Simulation summary

Formula & System & Theory & Result \\
\hline
reactant complex of the gas-phase ligand exchange Rh(EtCp)(CO)2 + AlH3 → RhH(CO)2 + AlH2(EtCp) & multiplicity: singlet & ωB97X-D3(BJ) & scissile Rh–C bond distance 2.20 Å; Mayer bond order of the Rh–C bond broken in the reaction 1.84; scissile Al–H bond distance 1.61 Å; Mayer bond order of the Al–H bond broken in the reaction 0.92; r(Rh–H) for the bond made in the reaction 3.33 Å; MBO of the Rh–H bond that forms in the reaction 0.02 \\
the product complex of the gas-phase protolysis Rh(CH2CHCHCH2)Cp + CH3SH → Rh(CH2CHCHCH2)(CH3S) + CpH & singlet & ωB97X-D3(BJ) & scissile Rh–C bond distance 2.14 Å; Mayer bond order of the Rh–C bond broken in the reaction 2.24; scissile H–S bond distance 2.62 Å; Mayer bond order of the H–S bond broken in the reaction 0.00; r(Rh–S) for the bond made in the reaction 2.39 Å; MBO of the Rh–S bond that forms in the reaction 0.84 \\